crystal & symmetry & theory & result \\
\hline
Ta₃Nb₃Ga₂N₂ & Cm & r2SCAN-L & DOS near EF (about ±0.4 eV) 0.440 states/eV per atom; ΔE_mix vs. Cmcm Ta₃GaN and Cmcm Nb₃GaN -6.606 meV atom⁻¹ \\
CoNi₃Al₂ & P4mm & r²SCAN & DOS near EF (about ±0.4 eV) 0.607 states/eV per atom; spin polarization near EF -17.02 %; max. atomic spin moment ms 1.641 μ_B \\